First-principles data

Within MACE-MPA-0 (machine-learned potential), a neutral Al-on-In antisite in InAlN2 (space group I-42d) (32-atom cell, from the pure elements) is found to have a defect formation energy of -2.57 eV.
Within r2SCAN, ZrMoS4 (space group P-6m2) is found to have a density of states within about 0.4 eV of the Fermi energy of 0.149 states/eV per atom.
K5Sr2As3 (space group I4/mmm, no. 139) was studied in PET-OMat-S+D3(BJ) (machine-learned potential) (remark: without LO-TO splitting), where its highest-frequency Γ mode without LO–TO splitting equals 156 cm^-1.
Within PBE+rVV10L, a film, in (001) orientation, of Mg2ZnO3 (approx. thickness: 9 Å, orientation: {110} (parent cubic basis), substitution: Ca for outermost Mg) is found to have a calculated minimum direct band gap of 1.249 eV.
Within PBEsol, CrSn2 (0001) (space group P6422, no. 181) (film thickness 5.0 Å) is found to have a specific surface energy of 0.58 J/m2.
Within r2SCAN, the (010) surface of CrTiHfN3 (space group Imm2) (8.6 Å film) is found to have a calculated E_gap of 0.00 eV.
Within SevenNet-0 (machine-learned potential), the (001) surface of monoclinic ZrO2 (space group P21/c) (10.4 Å film) is found to have a specific surface energy of 1.22 J/m2. In the lab, ZrO2 (monoclinic, P21/c) shows a mean surface energy of 1.9 J/m² (surface enthalpy, derived from calorimetric data).
Within HSE06@PBE, BaNCSCl (space group P21/m, no. 11) is found to have a calculated minimum direct band gap of 5.249 eV.
Within PBE, Co substituting for Ru in marcasite-type RuP2 (space group Pnnm) (1 in 8) is found to have a length of lattice vector a of 5.117 Å, a lattice parameter b of 5.889 Å, a c of 2.894 Å, an average nearest-neighbor distance at the 6-coordinate dopant site of 2.310 Å and a ΔV/V (per-atom volumes) of -1.219 %.
Tl replacing Pb (Tl_Pb) in a sheet of PbI2 (1-in-12 replacement) was studied in r2SCAN, where its ionization potential (IP) equals 6.08 eV.
Within PBE, FeB (001) (space group Pnma, no. 62) (film thickness 5.9 Å) is found to have a work function φ of 4.71 eV. Experiment gives FeB (Pnma) a work function of 3.6 eV.
delta-TiN (110) (film thickness 7.5 Å) was studied in PBE, where its specific surface energy equals 2.69 J/m2.
alpha-WSi2 was studied in PBE, where its length of lattice vector a equals 3.232 Å, its c equals 7.875 Å, its ρ_calc equals 9.690 g/cm3, its nearest-neighbor distance averaged over all atoms equals 2.614 Å and its avg. distance from Si to its 10 NNs equals 2.634 Å. In the lab, WSi2 (I4/mmm) shows a = 3.21, c = 7.88 Å (tetragonal) and a density of 9.88 g/cm³ (tetragonal MoSi2 type).
A neutral missing N atom (V_N) (next to 1 Ge and 2 Si) in Ge3Si3N8 (space group R3, no. 146) (28-atom supercell) was studied in PBE, where its calculated widest gap in the density of states around E_F equals 1.024 eV and its calculated HOMO-LUMO gap equals 0.325 eV.
Within PBE, S substituting for Cl in K2PtCl4 (space group P4/mmm) (1 in 16) is found to have an energy of substitution of 1.93 eV.
The (100) surface of SnP (space group I4mm) (9.7 Å film) was studied in PBE, where its specific surface energy equals 0.60 J/m2.
Within PET-OMat-S (machine-learned potential), Ti2ZnSi (space group Pmmm, no. 47) is found to have a volume per atom of 15.0 Å3/atom.
Within PBEsol, MgHg2S3 (11-20) (space group P3m1, no. 156) (film thickness 4.1 Å) is found to have an ionization potential (IP) of 5.90 eV.
Al4InP3Sb2 (space group Cm, no. 8) was studied in PBEsol (remark: doubtful), where its orientationally averaged effective hole mass (harmonic average) equals 0.326 m_0.
A neutral missing Ta atom (V_Ta) (site 1 of 2) in YScTa2O8 (space group P2, no. 3) (24-atom supercell) was studied in r2SCAN, where its average outward relaxation of the first-neighbor shell around the defect equals 0.257 Å and its maximum displacement of a host atom from its unrelaxed position equals 0.767 Å.
A two-dimensional (2D) nanosheet of NbWReS6 (space group Cm, no. 8) (1-layer) was studied in PBE+D3(BJ), where its ionization potential (IP) equals 5.74 eV.
Sr3Zn6Sb5As (space group P31m) was studied in PET-OMAD-S (machine-learned potential), where its heat of formation equals -0.50 eV atom⁻¹.
Within r2SCAN, SrZnNF (100) (space group P4/nmm, no. 129) (film thickness 5.5 Å) is found to have an electron affinity (EA) of 2.51 eV.
A (001) film of Ta (about 10 Å thick, with Au for the outermost Ta) was studied in PBE, where its density of states within about 0.2 eV of the Fermi energy equals 0.934 states/eV per atom.